Calculated properties

- YCuSi (P63/mmc), (0001) surface, ending in CuSi over Y: r2SCAN work function 5.1 eV
- orthorhombic BaRh2In5 (Immm), (0 1 1) slab, outermost layer a half-occupied layer of Ba, subsurface In: r2SCAN work function 2.8 eV
- TiRhIrZn (F-43m), (111) surface, ending in Ti over Ir: r2SCAN work function 3.3 eV
- monoclinic ordered Ta0.5Nb0.5O2 (C2/m), (1 0 0) slab, outermost layer O, subsurface Nb: r2SCAN work function 4.1 eV